r2SCAN+rVV10 predicts that the band of the Si-O stretch of OH bonded to Si (mixed with the symmetric N-C stretch of CH3 bonded to N; one mode per cell) at the reacting site after the step O-H* + HfCp(NMe2)3 → O-Hf(NMe2)3* + CpH on hydroxylated α-cristobalite SiO2(101) (single silanols, 4.9 OH/nm²) (1.6 nm² per periodic cell) (remark: such values missed their lab check in r2SCAN+rVV10; the product may have lower forms) has a harmonic wavenumber of 980 cm-1 and a harmonic wavenumber with D in place of H of 976 cm-1.